Simulation summary

| crystal | space group | theory | result |
|---|---|---|---|
| cubic MgTiNiCu | F-43m | r²SCAN | Ti 3d projected DOS at the Fermi level (states/eV per Ti atom) 1.72; Ni 3d projected DOS at the Fermi level (states/eV per Ni atom) 0.59; Cu 3d projected DOS at the Fermi level (states/eV per Cu atom) 0.20 |
| CuNi5Te8 | F-43m | r²SCAN | Cu 3d projected DOS at the Fermi level (states/eV per Cu atom) 0.15; Ni 3d projected DOS at the Fermi level (states/eV per Ni atom) 0.68; Te 5s projected DOS at the Fermi level (states/eV per Te atom) 0.040; Te 5p projected DOS at the Fermi level (states/eV per Te atom) 0.50 |